Calculated properties

* bixbyite In2O3 in Ia-3, Al_In-Zn_In pair, charge -1, on the In site with 6 O at 2.18 Å and the In site with 6 O at 2.13 to 2.23 Å, atom: Al with 6 O at 1.92 to 2.03 Å, part of the defect: r2SCAN ΔSCF (remark: such values missed their lab check, which had only other elements) Al 2p binding energy minus that of aluminum substituting for indium in charge state 0 -0.51 eV, initial-state contribution to the Al 2p core-level shift relative to substitutional Al on the In site in charge state 0 -0.51 eV, final-state contribution to the Al 2p core-level shift relative to Al on the In site in charge state 0 0.00 eV
* Al2O3 layer on the (0001) surface of Al0.25Ga0.75N, Al atom (bonded to 1 O at 1.76 Å, 2 N at 1.85 to 1.87 Å and 1 F at 1.91 Å; bonded to the added F; 0.8 Å into the Al0.25Ga0.75N from the interface at the Ga face (0001) of Al0.25Ga0.75N) at an N vacancy with added F (charge +2; 1.4 Å into the Al0.25Ga0.75N from the interface at the Ga face (0001) of Al0.25Ga0.75N) in a stack: PBEsol ΔSCF on HSE06 geometries (remark: atoms' shifts narrowly missed their lab check; one small model of the interface; the glass has partly ordered; the frozen core made Al's shifts 12% off in test molecules) E_B(Al 2p, with defect) − E_B(Al 2p, same atom without defect) 1.43 eV, contribution of initial-state effects to the aluminum 2p XPS shift compared with the same atom without the defect 1.31 eV, final-state (screening) contribution to the Al 2p binding energy shift relative to the same atom in the defect-free structure 0.12 eV
* Al2O3 on As-terminated In0.5Ga0.5As(001), Al atom (bonded to 1 F at 1.78 Å and 4 O at 1.79 to 2.04 Å; bonded to the added F; 2.8 Å into the amorphous Al2O3 from the interface) at a regular As-As bond with added F (charge -1; 0.2 Å into the In0.5Ga0.5As from the interface) in a stack: r2SCAN ΔSCF on HSE06 geometries (remark: atoms' shifts narrowly missed their lab check; one small model of the interface; the alloy is an ordered stand-in; the passivant doesn't stay bonded at the defect; the frozen core made Al's shifts 12% off in test molecules) Al 2p XPS peak shift toward higher binding energy from the average position inside the amorphous Al2O3 before the defect is introduced -0.07 eV
* 4H-SiC, Al_Si-C_Si pair, 4H polytype, charge -1, on the Si site with 4 C at 1.88 to 1.89 Å, atom: Al with 4 C at 1.97 to 2.01 Å, part of the defect: HSE06 ΔSCF on r2SCAN geometries (remark: such values missed their lab check, which had only other elements) Al 2p binding energy minus that of aluminum substituting for silicon in charge state -1 0.00 eV
* rutile TiO2, Al_Ti-Mg_Ti pair, charge -3, atom: Al with 6 O at 1.87 to 1.95 Å, part of the defect: r2SCAN ΔSCF (remark: such values missed their lab check, which had only other elements) Al 2p binding energy minus that of aluminum substituting for titanium in charge state -1 -0.13 eV, initial-state contribution to the Al 2p core-level shift relative to substitutional Al on the Ti site in charge state -1 -0.14 eV, final-state contribution to the Al 2p core-level shift relative to Al on the Ti site in charge state -1 0.01 eV
* alpha-Al2O3, N_O-Si_Al pair, charge -2, atom: Al with 5 O at 1.77 to 2.13 Å and 1 N at 1.91 Å, 1.9 Å from the defect: r2SCAN ΔSCF (remark: such values missed their lab check, which had only other elements) ΔBE(Al 2p) vs. defect-free bulk -1.39 eV, initial-state component of the aluminum 2p XPS chemical shift, referenced to the defect-free host -1.30 eV, final-state contribution to the Al 2p core-level shift relative to the perfect crystal -0.09 eV
* a-Al2O3/β-Ga2O3(-201), Al atom (bonded to 5 O at 1.80 to 1.90 Å; 3.4 Å from the defect's centre; 4.0 Å into the amorphous Al2O3 from the interface) at an O vacancy (charge 0; 1.9 Å into the amorphous Al2O3 from the interface) in a stack: PBEsol ΔSCF on HSE06 geometries (remark: atoms' shifts narrowly missed their lab check; one small model of the interface; the glass has partly ordered; the frozen core made Al's shifts 12% off in test molecules) Al 2p XPS peak shift toward higher binding energy from the average position inside the amorphous Al2O3 before the defect is introduced -0.36 eV, Al 2p initial-state shift with respect to the average binding energy in the interior of the amorphous Al2O3 without the defect -0.25 eV, core-hole screening part of the aluminum 2p XPS peak shift from the mean position inside the defect-free amorphous Al2O3 layer -0.11 eV
* (001)Si/Al2O3 structure, Al atom (bonded to 4 O at 1.82 to 2.04 Å and 1 Al at 2.78 Å; 1.6 Å from the defect's centre; 2.5 Å into the amorphous Al2O3 from the interface) at an O vacancy (charge 0; 2.8 Å into the amorphous Al2O3 from the interface) in a stack: PBEsol ΔSCF on HSE06 geometries (remark: atoms' shifts narrowly missed their lab check; one small model of the interface; the frozen core made Al's shifts 12% off in test molecules) E_B(Al 2p, with defect) − E_B(Al 2p, same atom without defect) -0.35 eV, contribution of initial-state effects to the aluminum 2p XPS shift compared with the same atom without the defect 0.19 eV, final-state (screening) contribution to the Al 2p binding energy shift relative to the same atom in the defect-free structure -0.54 eV
* amorphous In3GaZn2O8 capped with amorphous Al2O3, Al atom (bonded to 3 O at 1.72 to 1.80 Å and 1 Al at 2.75 Å; 1.6 Å from the defect's centre; 0.4 Å into the amorphous Al2O3 from the interface) at an O vacancy (charge 0; 1.2 Å into the amorphous Al2O3 from the interface) in a stack: r2SCAN ΔSCF on HSE06 geometries (remark: atoms' shifts narrowly missed their lab check; one small model of the interface; the frozen core made Al's shifts 12% off in test molecules) Al 2p XPS peak shift toward higher binding energy from the average position inside the amorphous Al2O3 before the defect is introduced -1.16 eV
* amorphous SiO2 capped with amorphous Al2O3, Al atom (bonded to 3 O at 1.68 to 1.79 Å and 1 H at 1.69 Å; bonded to the added H; 1.2 Å into the amorphous Al2O3 from the interface) at an O vacancy with added H (charge +1; 1.1 Å into the amorphous Al2O3 from the interface) in a stack: HSE06 ΔSCF (remark: atoms' shifts narrowly missed their lab check; one small model of the interface; the frozen core made Al's shifts 12% off in test molecules) Al 2p XPS peak shift toward higher binding energy from the average position inside the amorphous Al2O3 before the defect is introduced 0.86 eV
* zinc-blende AlAs in F-43m, O on As's site next to O on As's site, charge +2, atom: Al with 2 O at 1.89 Å and 2 As at 2.58 Å, 1.9 Å from the defect: r2SCAN ΔSCF (remark: such values missed their lab check, which had only other elements; one k-point can split like atoms by about 0.3 eV) ΔBE(Al 2p) vs. defect-free bulk 2.25 eV, initial-state component of the aluminum 2p XPS chemical shift, referenced to the defect-free host 1.88 eV, final-state contribution to the Al 2p core-level shift relative to the perfect crystal 0.37 eV
* A-La2O3, Al_La-Y_La pair, charge 0, atom: Al with 4 O at 1.79 to 1.81 Å and 1 Y at 3.22 Å, part of the defect: PBEsol ΔSCF on r2SCAN geometries (remark: such values missed their lab check, which had only other elements) Al 2p binding energy minus that of aluminum substituting for lanthanum in charge state 0 -0.01 eV